Computed values

Calculations on NiZn5 (space group Amm2) with WC yield a D(E) averaged from about 0.4 eV below to about 0.4 eV above E<sub>F</sub> of 0.313 states/eV per atom.